First-principles data

Within HSE06, alpha-ZnC2O4·2H2O is found to have a computed least direct gap of 5.09 eV. Within HSE06, SnSrS2 [R-3m] is found to have a computed least direct gap of 1.88 eV and a computed band gap with spin-orbit coupling of 1.84 eV. Within HSE06, Zn3CdTe4 [P-43m] is found to have a computed least direct gap of 2.04 eV and a computed band gap with spin-orbit coupling of 1.74 eV. Na2BaO2 [P-3m1] was studied in HSE06, where its computed least direct gap equals 4.46 eV.